TaZr5Hf2ON7 (P1, No. 1), close pair / HSE / density of states within about 0.4 eV of the Fermi energy 0.251 states/eV per atom
Zn3Hg2S2Te3 (010) surface (Imm2, No. 44), 8.5 Å film / GGA-PBEsol / CBM depth below vacuum 4.2 eV
CaOBr, two-dimensional structure / r2SCAN+rVV10 / CBM depth below vacuum 4.4 eV
In4N2PSb (P1) / DFT-LDA / density of states within about 0.4 eV of the Fermi energy 0.210 states/eV per atom
CaC4O4 (I41/amd), (110) surface, 7.3 Å film / rVV10 / CBM depth below vacuum 3.6 eV
Ba2Pd4SbBi3 (C222, No. 21) / DFT-LDA / density of states within about 0.4 eV of the Fermi energy 0.521 states/eV per atom
CuPd5As (P4/mmm, No. 123), As-site Si, 1 in 4 / GGA-PBEsol / density of states within about 0.4 eV of the Fermi energy 0.647 states/eV per atom
Ti4Nb4Mo7Pb (Cmmm), middle pair / r²SCAN / density of states within about 0.4 eV of the Fermi energy 0.923 states/eV per atom
CaLaAg4Si4 (P4/mmm), Sb substituting for Si (site 1 of 2), 1 in 16 / optB88-vdW / density of states within about 0.4 eV of the Fermi energy 0.281 states/eV per atom
ScZrZn2 (Fm-3m), (110) surface, 9.3 Å film / DFT-LDA / E_vac − E_F 4.2 eV
Cu3Au2 (101) surface (I4/mmm, No. 139), 9.0 Å film / rMS-RPBEl / E_vac − E_F 4.5 eV
Al2CuNi3Hf2 (P3m1, No. 156), neutral Ni interstitial, 32-atom cell / WC / density of states within about 0.4 eV of the Fermi energy 0.557 states/eV per atom
PbClI (100) surface (P4/nmm, No. 129), 14.2 Å film / r2SCAN+rVV10 / CBM depth below vacuum 3.6 eV
GaAl3Pd2Pt2Zr4 (Imm2, No. 44) / HSE (remark: doubtful: it includes the strain energy of another functional's geometry) / mixing energy relative to Zr2PtPdGa2 and Zr2PtPdAl2 in the P-6m2 structure 1.871 meV/atom
ZnPt2Sc (100) surface (I-4m2, No. 119), 3.8 Å film / WC (remark: doubtful) / E_vac − E_F 3.6 eV
Rb2MgCrH6 (P-3m1) / HSE / magnetization M 0.2 μ_B/atom
Sn4Cu2Pd (10-11) surface (R-3m, No. 166), 3.7 Å film / rMS-RPBEl / E_vac − E_F 4.4 eV
Hf3S3Se2Te (Cm, No. 8), two-dimensional structure, 1 layer / rev-vdW-DF2 (remark: doubtful) / CBM depth below vacuum 5.1 eV
LaSrNaBr6 (P3, No. 143) / r²SCAN / unit cell dimension a 8.072 angstrom / c 4.693 angstrom
NbMo3As6 (Cm) / PET-OMAD-S (machine-learned potential) / bulk modulus B_0 120 GPa
Al2AuAgO4 (11-20) surface (P-6m2, No. 187), 7.2 Å film / vdW-DF-C09 / calculated direct band gap 0.590 eV
Au2Ba (110) surface (I4_1/amd, No. 141), 4.7 Å film / HSE (remark: doubtful: it includes the strain energy of another functional's geometry) / surface energy γ 0.5 J m-2
LuY6LaSi8 (Cm, No. 8) / HSE / density of states within about 0.4 eV of the Fermi energy 0.494 states/eV per atom / mixing energy relative to LaY3Si4 and Y3LuSi4 in the Cm structure -4.099 meV/atom
Pt3IrBa2Ge4 (P-4m2, No. 115), neutral Pt interstitial, 30-atom cell, from the pure elements / PET-OMAD-S (machine-learned potential) / E_form 1.5 eV